Calculated properties

[HSE] ScNaK₂F₆ (I4/m, No. 87): calculated smallest direct gap = 9.155 eV
[PBEsol+D3] disodium peroxide (NaO) (Cmce, No. 64), (110)-oriented surface, 6.4 Å thick film: calculated smallest direct gap = 2.077 eV
[HSE] tripotassium orthovanadate (K₃VO₄) (I4̄2m, No. 121), (100)-oriented surface, 5.6 Å thick film: calculated smallest direct gap = 3.857 eV
[HSE] GaInAs₂ (P4̄m2, No. 115): calculated smallest direct gap = 0.639 eV; vs lab value: Ga0.5In0.5As (alloy, F-43m): band gap = 0.75 eV
[GGA-PBEsol] La₄N₂O₃ (C2/m, No. 12), (010)-oriented surface, 5.5 Å thick film: calculated smallest direct gap = 0.934 eV
[HSE] BiCaLi (Pnma, No. 62), (010)-oriented surface, 11.7 Å thick film: calculated smallest direct gap = 0.867 eV
[HSE] Sn₂Pb₃SeTe₄ (I4/mmm, No. 139): calculated smallest direct gap = 0.368 eV
[HSE] In2SnO5 (Cmcm), (001) surface, 15.7 Å film: calculated smallest direct gap = 2.958 eV
[HISS] Cd2SeTe (Cm), (010) surface, 8.9 Å film: calculated smallest direct gap = 2.553 eV
[r²SCAN] LaCN₂F (P2₁/m, No. 11): calculated smallest direct gap = 3.662 eV
[rev-vdW-DF2] CdTlSbBr₆ (P312, No. 149), (112̄0)-oriented surface, 10.7 Å thick film: calculated smallest direct gap = 2.810 eV
[HSE] In₅PAs₂Sb₂ (Imm2, No. 44), (100)-oriented surface, 6.6 Å thick film: calculated smallest direct gap = 1.089 eV